[HSE06] GaPdZr2 (P4/mmm, tetragonal): E_f = -0.64 eV per atom
[r2SCAN] Ga2AlIn2P3S3 (Pmm2, orthorhombic): E_f = -0.64 eV per atom
[MACE-MPA-0 (machine-learned potential)] ordered NpAs0.25P0.75 (Im-3m, cubic): E_f = -0.66 eV per atom
[r2SCAN+D3(BJ)-ATM] SnPd4Mg5 (P4/mmm, tetragonal) (remark: doubtful: it includes the strain energy of another functional's geometry): E_f = -0.61 eV per atom